Computed values

Q: What does DD-r2SCAN give for antimony on the nitrogen site in gallium(III) nitride (GaN) (M_tot = 1 μ_B at q = +1, M_tot = 0 μ_B at q = 0) (remark: such values missed their lab check)?
A: The vertical transition energy for radiative electron capture, initial charge state +1 is 1.98 eV, the optical ionization energy (vertical) for electron detrapping from charge 0 is 2.99 eV, the Eem for hole capture at q = 0 (vertical, if radiative) is 0.70 eV and the vertical photoionisation energy for hole release from charge state +1 is 1.71 eV.

Q: What does HISS give for a vacancy in cubic diamond (carbon) (M_tot = 3 μ_B at q = -1, M_tot = 2 μ_B at q = -2) (remark: such values missed their lab check)?
A: The vertical transition energy for radiative electron capture, initial charge state -1 is 0.58 eV, the optical ionization energy (vertical) for electron detrapping from charge -2 is 0.78 eV, the Eem for hole capture at q = -2 (vertical, if radiative) is 5.24 eV and the vertical photoionisation energy for hole release from charge state -1 is 5.44 eV.

Q: What does HISS give for a substitutional sulfur impurity in silicon (Si) (M_tot = 0 μ_B at q = +2, M_tot = 1 μ_B at q = +1) (remark: such values missed their lab check)?
A: The vertical transition energy for radiative electron capture, initial charge state +2 is 0.59 eV, the optical ionization energy (vertical) for electron detrapping from charge +1 is 0.65 eV, the Eem for hole capture at q = +1 (vertical, if radiative) is 0.77 eV and the vertical photoionisation energy for hole release from charge state +2 is 0.83 eV.

Q: What does DD-r2SCAN give for arsenic on the oxygen site in beta-gallium(III) oxide (C2/m) (O sublattice position coordinated by 4 Ga atoms, mean separation 2.01 Å, total spin magnetization 1 μB (charge state +4), 0 μB (charge state +3)) (remark: it has rearranged away from the named sites; one charge is never the lowest (negative U); an unsure charge correction; the host also self-traps holes; such values missed their lab check)?
A: The Eem for hole capture at q = +3 (vertical, if radiative) is 0.81 eV and the vertical photoionisation energy for hole release from charge state +4 is 4.09 eV.

Q: What does hybrid DFT (HSE06) give for a pair made of oxygen on the carbon site and a silicon vacancy defect in 4H-silicon carbide (hk configuration, C(h) and Si(k) sites, total magnetic moment 1 μ_B for q = +1 and 2 μ_B for q = 0) (remark: may be a broken-symmetry spin state; such energies were too low in their lab check)?
A: The vertical transition energy for radiative electron capture, initial charge state +1 is 1.84 eV, the optical ionization energy (vertical) for electron detrapping from charge 0 is 2.37 eV, the Eem for hole capture at q = 0 (vertical, if radiative) is 0.77 eV and the vertical photoionisation energy for hole release from charge state +1 is 1.30 eV.

Task: estimate the DD-r2SCAN result for osmium on the silicon site in α-quartz silicon dioxide (M_tot = 3 μ_B at q = -1, M_tot = 2 μ_B at q = -2, metastable state at q = -2) (remark: such values missed their lab check).
Answer: vertical transition energy for radiative electron capture, initial charge state -1 0.26 eV, optical ionization energy (vertical) for electron detrapping from charge -2 2.44 eV, Eem for hole capture at q = -2 (vertical, if radiative) 8.14 eV and vertical photoionisation energy for hole release from charge state -1 10.32 eV

Q: What does DD-r2SCAN give for a pair made of fluorine on the oxygen site and an oxygen vacancy defect in monoclinic hafnia (P2₁/c) (O sites with 3 Hf ligands, mean bond length 2.08 Å, and 3 Hf ligands, mean bond length 2.08 Å, net spin moment 1 μB when the charge is +2 and 0 μB when it is +1, metastable geometry at charge +1) (remark: the pair isn't bound at some charges; such values missed their lab check)?
A: The vertical transition energy for radiative electron capture, initial charge state +2 is 1.09 eV and the optical ionization energy (vertical) for electron detrapping from charge +1 is 3.26 eV.

Q: What does DD-r2SCAN give for tungsten on the hafnium site in ordered Hf₀.₅Zr₀.₅O₂ (Pc) (M_tot = 0 μ_B at q = +2, M_tot = 1 μ_B at q = +1) (remark: such values missed their lab check)?
A: The vertical transition energy for radiative electron capture, initial charge state +2 is 2.00 eV and the optical ionization energy (vertical) for electron detrapping from charge +1 is 3.99 eV.